Computed values

compound  space group  system  functional  remark  result
m-HfO2  -  Zr–Sc defect pair (Zr_Hf–Sc_Hf), charge 0, spin 1/2, about C1 symmetry, nucleus: Hf with 7 O at 2.03 to 2.21 Å, 2.14 Å from the atom with the most spin  DFT-HSE06  -  ∫(ρ↑ − ρ↓) dV over the atom's Voronoi cell -0.013 electrons; atomic s spin population ρ_s (PAW sphere) -0.001 electrons; l = 1 component of the spin population in the atom's PAW sphere -0.001 electrons; d-orbital spin population in the atom's PAW sphere -0.014 electrons
cubic Y2O3  Ia-3  Sn atom occupying an Y lattice site (Sn_Y), charge -2, spin 1/2, on the Y site with 6 O at a mean 2.28 Å, about C3 symmetry, nucleus: O with 3 Y at 2.16 to 2.26 Å, 2.84 Å from the atom with the most spin, mean of 3 alike  PBEsol on HSE06 geometries  this charge is never the stable one  ¹⁷O isotropic hyperfine coupling constant -22.7 MHz; ¹⁷O anisotropic hfi parameter (A∥ − a)/2 -3.75 MHz; nuclear quadrupole coupling constant of ¹⁷O -1.55 MHz; ∫(ρ↑ − ρ↓) dV over the atom's Voronoi cell 0.040 electrons
rearranged form of amorphous Si3N4 with F and NH  -  one impact of a neutral 25 eV Ne atom, incident along the normal, aimed at a point 0.1 Å from the highest Si atom, on a line that passes 0.69 Å from F 0.6 Å above the top and 0.10 Å from Si 0.8 Å below the top, slab at 0 K, at the moment of the greatest force on the projectile  r²SCAN molecular dynamics  one trajectory, not a mean; a learned potential made the glass  force on the incident particle 41.4 eV/Å; instantaneous distance of the projectile from the nearest fluorine atom 1.34 Å; projectile depth d below the host's uppermost atom (d < 0 above it) -1.57 Å; kinetic energy E_kin of the bombarding particle 11.60 eV
4H-SiC  P63mc  vanadium atom occupying a Si lattice site complexed with antisite C on the Si sublattice, 4H polytype, charge +1, Cs symmetry, local vibrational mode: the 5th highest of 6 found about its light atoms, mostly of atoms other than the defect's C, in a phonon gap  DFT-r2SCAN  its lab check passed, but had no case like this; the defect has a further local mode, which wasn't calculated  harmonic vibrational frequency 681 1/cm
trigonal V2N  P-31m  In atom occupying a vanadium lattice site (In_V), rich limits set by the pure elements or spontaneous vacancies, ignoring other compounds  DFT-r2SCAN  not checked against measurements  solution energy of In under V-rich conditions, relative to bulk In 4.21 eV; solution energy of In under N-rich conditions, relative to bulk In 2.57 eV
Al(CH3)2Cl* → Al(CH3)2* + Cl* on F-precovered, Al-terminated Al3Ti(110) (15.0 F/nm²)  -  1.4 nm² cell  RPBE//rev-vdW-DF2  the layer has a lower arrangement that the search missed; the surface itself rearranges; the layer rearranges into a higher form than its reference, and a lower one may exist; may include a further rebuilding of the surface; only an estimate, as no saddle converged; it binds differently on the clean surface; the clean surface's value is doubtful  transition-state energy relative to that on the clean surface, both referenced to the gas phase 0.00 eV
amorphous indium gallium oxide with an atomic In:Ga ratio of 1:1  -  O atom (bonded to 3 Ga at 1.84 to 1.94 Å), defect-free, quenched sample 8  LAK on r²SCAN geometries  such values missed their lab check; a learned potential made the glass  ¹⁷O quadrupole coupling constant (C_Q) 4.37 MHz
GaAs  -  Ti atom occupying a Ga lattice site (Ti_Ga), charge -1, spin 1, about Td symmetry, nucleus: Ti with 4 As at 2.54 Å, part of the defect and with the most spin  PBEsol on HSE06 geometries  not checked against measurements  nuclear quadrupole coupling constant C_Q of ⁴⁷Ti 0.00 MHz
cubic C  Fd-3m  Si–N defect pair (Si_C–N_C), charge -1, Cs symmetry, local vibrational mode: the highest of 2  DFT-r2SCAN  -  harmonic wavenumber shift Δν for ¹⁵N-for-¹⁴N substitution at the defect's nitrogen atom -22.1 1/cm
inward diffusion of F at the Co/Si-terminated CoSi2(110) surface  -  1.2 F atoms/nm², from its most stable site up to 2.15 Å deep to that 2.15 to 4.3 Å deep  rev-vdW-DF2  not checked against measurements; not the effective barrier, as the route passes a lower minimum that would trap the atom  saddle-point energy relative to the initial site, ZPE not included 0.24 eV
a single Co adatom on Al(111) under 1.5% of biaxial tension  -  -  DFT-PBEsol  the same calculation in r2SCAN+rVV10 missed its lab check on metal adatoms; the adatom is metastable, as it's lower once it enters or rearranges the surface; functionals disagree on its spin  energy of adsorption from the free atom (negative for stable adsorption) -4.636 eV
ZnO  -  vacancy–S defect pair (V_Zn–S_O), charge -1, spin 1/2, about Cs symmetry, nucleus: S with 3 Zn at 2.30 to 2.31 Å, part of the defect and with the most spin  r²SCAN on HSE06 geometries  this charge is never the stable one  ³³S nuclear quadrupole coupling constant -21.0 MHz; ∫(ρ↑ − ρ↓) dV over the atom's Voronoi cell 0.426 electrons